Simulation summary

At the r2SCAN with semicore states level, an O atom (bonded to 1 Ga and 3 Zn at 1.91 to 2.06 Å) in a-GaZnO (Ga:Zn = 1:2) (defect-free quenched configuration #6) (remark: such values missed their lab check; a learned potential made the glass; the sign means little, as η is near 1) shows a ¹⁷O quadrupole coupling constant (C_Q) of 1.62 MHz.